Q: What does GGA-PBEsol give for the Ni₂In₃ (10-10) surface (No. 164) (11.3 Å slab)?
A: The specific surface energy is 1.5 J/m2.